Simulation summary

Crystal  Symmetry  System  Method  Remark  Result
cubic scandia  No. 206  nitrogen replacing oxygen paired with nitrogen replacing oxygen (N_O–N_O), charge +3, C1 symmetry, atom: one of the defect's two N, with 1 N and 3 Sc as neighbours  DFT-r2SCAN  -  single-atom (Einstein) wavenumber (stiffest axis, with all other atoms held) 1345 cm-1; single-atom (Einstein) wavenumber (middle axis, with all other atoms held) 386 cm-1; single-atom (Einstein) wavenumber (softest axis, with all other atoms held) 137 cm-1
aluminum nitride (AlN)  -  beryllium replacing aluminum paired with silicon replacing aluminum (Be_Al–Si_Al), charge +1, Cs symmetry, atom: the defect's Be, with 3 N as neighbours  RPBE at r2SCAN's lattice  -  single-atom (Einstein) wavenumber (stiffest axis, with all other atoms held) 660 cm-1
2H-MoS2  P63/mmc  C on S's site next to P on S's site, 2H polytype, at the measured lattice, charge -1, C3v symmetry, atom: the defect's C, with 3 Mo and 1 P as neighbours  DFT-r2SCAN  -  single-atom (Einstein) wavenumber (stiffest axis, with all other atoms held) 683 cm-1; single-atom (Einstein) wavenumber (middle axis, with all other atoms held) 678 cm-1; single-atom (Einstein) wavenumber (softest axis, with all other atoms held) 490 cm-1
ordered Hf0.5Zr0.5O2  No. 7  lanthanum replacing zirconium paired with nitrogen replacing oxygen (La_Zr–N_O), polar orthorhombic phase, Hf and Zr in alternate (001) planes, charge +2, at a 3-fold site of O, C1 symmetry, atom: the defect's N, with 2 O, 2 Hf and 1 La as neighbours  DFT-r2SCAN  -  single-atom (Einstein) wavenumber (stiffest axis, with all other atoms held) 806 cm-1; single-atom (Einstein) wavenumber (middle axis, with all other atoms held) 569 cm-1; single-atom (Einstein) wavenumber (softest axis, with all other atoms held) 546 cm-1
4H-SiC  P63mc  F on C's site next to Ti on Si's site, 4H polytype, charge 0, C1 but nearly Cs symmetry, atom: the defect's F, with 1 Si and 1 Ti as neighbours  DFT-r2SCAN  -  single-atom (Einstein) wavenumber (stiffest axis, with all other atoms held) 737 cm-1; single-atom (Einstein) wavenumber (middle axis, with all other atoms held) 225 cm-1; single-atom (Einstein) wavenumber (softest axis, with all other atoms held) 169 cm-1
cubic Y2O3  Ia-3  Al on Y's site next to Hf on Y's site, charge -1, C1 symmetry, atom: the defect's Al, with 2 O as neighbours  DFT-r2SCAN  -  single-atom (Einstein) wavenumber (stiffest axis, with all other atoms held) 487 cm-1; single-atom (Einstein) wavenumber (middle axis, with all other atoms held) 369 cm-1; single-atom (Einstein) wavenumber (softest axis, with all other atoms held) 232 cm-1
corundum (aluminum oxide)  -  interstitial aluminum (Al_i), charge +1, C3 symmetry, atom: the defect's Al, with 6 O and 2 Al as neighbours  RPBE at r2SCAN's lattice  -  single-atom (Einstein) wavenumber (stiffest axis, with all other atoms held) 590 cm-1
gallium nitride (GaN)  -  cadmium replacing gallium paired with fluorine replacing nitrogen (Cd_Ga–F_N), charge +1, Cs symmetry, atom: the defect's F, with 3 Ga and 1 Cd as neighbours  HSE06 at r2SCAN's lattice  -  single-atom (Einstein) wavenumber (stiffest axis, with all other atoms held) 280 cm-1
cassiterite (tin dioxide)  -  nitrogen replacing oxygen paired with an oxygen vacancy defect (N_O–Vac_O), charge +1, Cs but nearly C2v symmetry, atom: the defect's N, with 3 Sn as neighbours  DFT-r2SCAN  -  single-atom (Einstein) wavenumber (stiffest axis, with all other atoms held) 798 cm-1; single-atom (Einstein) wavenumber (middle axis, with all other atoms held) 660 cm-1; single-atom (Einstein) wavenumber (softest axis, with all other atoms held) 240 cm-1
h-BN  P63/mmc  C on N's site next to Mg on B's site, at the measured lattice, charge 0, C1 symmetry, atom: the defect's C, with 2 B and 1 Mg as neighbours  DFT-r2SCAN  -  single-atom (Einstein) wavenumber (stiffest axis, with all other atoms held) 1116 cm-1; single-atom (Einstein) wavenumber (middle axis, with all other atoms held) 627 cm-1; single-atom (Einstein) wavenumber (softest axis, with all other atoms held) 312 cm-1
bixbyite In2O3  Ia-3  Mo on In's site next to Si on In's site, charge +2, C1 symmetry, atom: the defect's Si, with 4 O as neighbours  DFT-r2SCAN  -  single-atom (Einstein) wavenumber (stiffest axis, with all other atoms held) 583 cm-1; single-atom (Einstein) wavenumber (middle axis, with all other atoms held) 562 cm-1; single-atom (Einstein) wavenumber (softest axis, with all other atoms held) 508 cm-1
diamond cubic Si  Fd-3m  S on Si's site next to interstitial N, charge 0, Cs symmetry, atom: the defect's S, with 3 Si as neighbours  DFT-r2SCAN  a nearby empty level may soften the modes too much; may depend on the cell's size and k-points  single-atom (Einstein) wavenumber (stiffest axis, with all other atoms held) 265 cm-1; single-atom (Einstein) wavenumber (middle axis, with all other atoms held) 245 cm-1; single-atom (Einstein) wavenumber (softest axis, with all other atoms held) 191 cm-1